Computed values

| Crystal | Symmetry | System | Theory | Surface energy [J m⁻²] |
|---|---|---|---|---|
| zircon-type ScPO4 | I41/amd | (110) surface, 7.1 Å film | PET-OMAD-S (machine-learned potential) | 0.89 |
| NbVC | P3m1 | (11-20) surface, 6.1 Å film | GGA-PBE | 3.10 |